## cubic tetrairon mononitride [P-43m]
DFT (LDA) results
lattice parameter a: 3.631 Å
calculated density: 8.232 g/cm³
average distance from each atom to its closest neighbor: 1.750 Å
observed: a = 3.795 Å (cubic); Fe4N (roaldite, γ', Pm-3m): density = 7.21 g/cm³